Calculated properties

compound & system & method & remark & H passivation (binding) energy vs. interstitial H at 4.5 Å depth in amorphous Si$_{2}$N$_{2}$O, E$_{F}$ − E$_{V}$ = 0 in Si, positive if bound [eV] \\
\hline
a Si dangling bond (backed by two N and one O) with added H near the interface of Si2N2O on Si(001) & 3.4 Å into the amorphous Si2N2O from interface 2 & r2SCAN meta-GGA & one site in one model; a lower structure may be missing; a form with H as a separate proton is probably lower; not checked against measurements & -1.04 \\